Simulation summary

When the (100) CoSb2O4 surface [P42/m] (outermost layer SbO2, subsurface Sb (out of Sb2O2) and O, from the bulk band edges) is calculated with r2SCAN+U, the VBM depth below vacuum is 6.58 eV.
When the (011) bismuth niobate surface [P-1] (outermost layer O, subsurface O, O and Nb, from the bulk band edges) is calculated with hybrid DFT (HSE06), the VBM depth below vacuum is 8.42 eV.
When the (001) surface of GdAl22O34 [P-1] (ending in GdO2 over 2 Al, from the bulk band edges) is calculated with hybrid DFT (HSE06), the VBM depth below vacuum is 3.24 eV.
We ran DFT (r2SCAN) on the (10-11) surface of Ti2Ru3As2 [R3m] (ending in Ti over Ru, As, Ru, Ti and Ru, from the bulk band edges) and found that its VBM depth below vacuum is 3.17 eV.
We ran r2SCAN+rVV10 on the (131) Ca6Se5S surface [C2/m] (outermost layer Ca6Se5S, subsurface Ca6Se5S, from the bulk band edges) and found that its VBM depth below vacuum is 4.96 eV.
When the (011) surface of CuGaTeS [I212121] (ending in Cu over Te, from the bulk band edges) is calculated with hybrid DFT (HSE06), the VBM depth below vacuum is 5.29 eV.
We ran hybrid DFT (HSE06) on the (110) CuBSeS surface [I212121] (outermost layer Se, subsurface CuB, from the bulk band edges) and found that its VBM depth below vacuum is 5.68 eV.
We ran DFT (r2SCAN) on the (010) Nb2Ba5O10 surface [Cmc21] (outermost layer O, subsurface 2 Ba and O, from the bulk band edges) and found that its VBM depth below vacuum is 3.70 eV.
When the (01-12) ilmenite-type magnesium metastannate surface [R-3] (outermost layer 2 O, subsurface MgSn, from the bulk band edges) is calculated with hybrid DFT (HSE06), the VBM depth below vacuum is 7.62 eV.
When the (010) potassium chromate surface [Pnma] (outermost layer O, subsurface K2CrO2, from the bulk band edges) is calculated with DFT (r2SCAN), the VBM depth below vacuum is 6.85 eV.
We ran r2SCAN+U on the (310) surface of NbVO4 [I41md] (ending in 2 O over 2 O, NbV and 2 O, from the bulk band edges) and found that its VBM depth below vacuum is 6.07 eV.
We ran hybrid DFT (HSE06) on the (0001) La2Si3O9 surface [P63/m] (outermost layer La, subsurface 3 O, from the bulk band edges) and found that its VBM depth below vacuum is 3.59 eV.